DFT results

- CuAu-I ordered As₂GaIn (P4̄m2, tetragonal): LAK volume per atom 26.9 Å3/atom
- Si2CN4 (Aea2), -1.2% biaxial strain in the (001) plane: GFN1-xTB (tight binding) calculated minimum direct band gap 4.119 eV